Computed values

RPBE predicts that Cu on Al's site in B2 NiAl (Pm-3m) (remark: not checked against measurements) has an isotropic principal value of the elastic dipole (positive if it expands the crystal) of -1.3 eV.